Formula	Space group	Case	Functional	Surface energy per unit area [J m⁻²]
CaMnFeGe₂(103)	P4/nmm, no. 129	-	r²SCAN	1.04
AlSiCN(010)	Pmn2₁, no. 31	-	r²SCAN	2.34
La3Mn4Sn4	Immm	(013) surface	r²SCAN	1.04
LaPd₂Al₂(112)	P4/nmm, no. 129	-	r²SCAN	1.19